DFT results

- a-SiO2 surface at a coverage of 4.1 OH/nm², band of the symmetric C-H stretch of CH3 bonded to Si (2 modes per cell) at the reacting site after the step O-H* + SiMe3(NMe2) → O-SiMe2(NMe2)* + CH4, simulation cell of 1.5 nm²: DFT (PBEsol) (remark: such values missed their lab check in r2SCAN+rVV10; one small patch, and a learned potential made the glass; the product may have lower forms) intensity-weighted average harmonic wavenumber 2943 cm-1